DFT results

Compound  Space group  Functional  Result
Cd3Se2S  Cc  r2SCAN+rVV10 and r2SCAN  C44 12.9 GPa; C55 12.8 GPa; C66 17.7 GPa; C15 6.9 GPa; C25 -6.8 GPa; C35 -0.1 GPa
SnZn2GeP4  I-4, tetragonal  r2SCAN  centre of the most intense infrared absorption band 339 cm^-1; maximum IR mode intensity 645 km/mol; total infrared intensity 2158 km/mol; highest LO frequency of the IR-active modes 382 cm^-1